Task: estimate the r²SCAN result for the neutral S vacancy (V_S) (next to 2 Ag and 3 Cr) in Ag2Cr3TaS8 (P2/m) (cell size N_atoms = 28) (remark: not the ground state).
Answer: average outward displacement of the defect's nearest neighbors -0.432 Å and maximum atomic displacement in the host lattice 1.400 Å

Task: estimate the GGA-PBEsol result for a (100)-oriented Au8In surface (C2/m) (d_slab = 12.9 Å).
Answer: surface energy per unit area 1.11 J m⁻²

Q: What does r2SCAN+rVV10 give for Pb2CdO2Cl2 (C2/m)?
A: The mean spacing of neighbouring layers is 6.391 Å.

In the lab, undoped V2O5 (Pmmn) shows a band gap of 2.2 eV (indirect).
Q: What does r2SCAN+D3(BJ)-ATM give for substitutional Hf on the vanadium site (Hf_V) in high-pressure delta-V2O5 (12.5% Hf substitution)?
A: The calculated width of the largest electronic gap close to EF is 1.943 eV and the calculated energy separation between the highest filled and lowest empty states is 0.000 eV.

Task: estimate the r²SCAN result for neutral antisite In on the Ag sublattice (In_Ag) (next to 12 Ag) in Au3Ag5In4 (P3m1) (cell size N_atoms = 48).
Answer: average outward displacement of the defect's nearest neighbors 0.022 Å and maximum atomic displacement in the host lattice 0.049 Å

Q: What does r²SCAN give for a (001) film of FeF2 (t ≈ 10 Å, outermost F atoms replaced with Cl)?
A: The largest atomic spin magnetic moment is 3.748 μ_B.

Q: What does optB88-vdW give for WTi3Mo2C6 (C2/m)?
A: The mean density of states in a window of roughly ±0.4 eV centred on EF is 0.344 states/eV per atom.

Q: What does HSE give for substitutional Mn on the Fe site (Mn_Fe) in clinopyroxene LiFeSi2O6 (C2/c) (on 1 of 4 sublattice sites) (remark: not the ground state)?
A: The unit-cell parameter a is 9.640 Å, the b-axis length is 8.648 Å, the lattice constant c is 5.327 Å, the mean distance between the dopant and its 6 nearest neighbours is 2.019 Å and the change in cell volume per atom is -0.659 %.

Task: estimate the HSE result for substitutional Al on the Si site (Al_Si) in ordered FeGe0.5Si0.5 (P4/mmm) (on 1 of 8 sublattice sites) (remark: doubtful: it includes the strain energy of another functional's geometry).
Answer: substitution energy E_sub -0.55 eV

Q: What does r²SCAN give for substitutional Ga on the Al site (Ga_Al) (next to 3 Al, 8 Ru and 3 Ti) in Ti2Ru4PtAl3 (Cm) (on 1 of 9 sublattice sites)?
A: The unit-cell parameter a is 7.418 Å, the b-axis length is 4.282 Å, the lattice constant c is 9.070 Å, the mean distance between the dopant and its 14 nearest neighbours is 2.788 Å and the change in cell volume per atom is 0.061 %.

Task: estimate the HSE result for Ti8Cd2CuAg (Pmm2).
Answer: calculated band-gap energy 0.00 eV

Task: estimate the HISS result for a (110)-oriented LiGaO2 surface (I-42d) (d_slab = 4.7 Å).
Answer: E_vac − E_VBM 7.56 eV

Task: estimate the r2SCAN+D3(BJ) result for Mg2VI6 (P-31m).
Answer: ΔHf -1.34 eV atom⁻¹

Task: estimate the r²SCAN result for a (10-10)-oriented Mg3Ir2CuIn3 surface (P-62m) (d_slab = 6.6 Å).
Answer: surface energy per unit area 1.34 J m⁻²

Q: What does r2SCAN+D4 give for a (001)-oriented SrMgAg surface (Pnma) (d_slab = 8.8 Å) (remark: doubtful)?
A: The mean density of states in a window of roughly ±0.2 eV centred on EF is 0.688 states/eV per atom.

Q: What does HSE give for YLu2AlLa12O4 (Pmm2) (remark: doubtful: it includes the strain energy of another functional's geometry)?
A: The ΔHf is -1.20 eV atom⁻¹.